DFT results

α-cristobalite SiO2(101) surface with 4.9 single silanol groups per nm², band of the torsion of OH bonded to Si (one mode per cell) at the reacting site after the step O-HfCl3* + iPrOH → O-HfCl2(OiPr)* + HCl (earlier: HfCl4 binds at O-H and loses Cl as HCl), in-plane cell area of 1.6 nm² by PBEsol (remark: such values missed their lab check in r2SCAN+rVV10; another conformer than in r2SCAN+rVV10; the product may have lower forms) → ω_harm 555 cm⁻¹